Compound & System & Theory & Remark & IIR per cell (E ⊥ surface) [km/mol] \\
\hline
hydroxylated α-cristobalite SiO2(101) (single silanols, 4.9 OH/nm²) & band of the Si-O stretch of OH bonded to Hf and Si (one mode per cell) at the reacting site after the step O-HfBr3* + H2O → O-HfBr2(OH)* + HBr (earlier: HfBr4 binds at O-H and loses Br as HBr), 1.6 nm² per periodic cell & rev-vdW-DF2 & not checked against measurements; the product may have lower forms & 30 \\